First-principles data

crystal & system & theory & remark & ⁷¹Ga quadrupole coupling constant (C_Q) [MHz] & η$_{Q}$ \\
\hline
a-InGaZnO$_{4}$ model prepared by cooling at 3 K/ps & Ga atom (with a share of the trapped electrons; neighbours O at 1.88, 1.93 and 1.94 Å; nearest metal Zn at 2.40 Å; 1.53 Å from the defect) at an O vacancy holding one H (charge -1; as H on metal; the missing O was bonded to 2 In and 1 Zn; nearest metals Zn at 1.4 Å, Ga at 1.5 Å, In at 2.4 Å, Zn at 2.9 Å and Zn at 3.5 Å) & DFT (r2SCAN) & such values missed their lab check; a learned potential made the glass; metals trap two of the electrons, and in HSE06 such forms are almost never as stable as charge +1 & -30.9 & 0.44 \\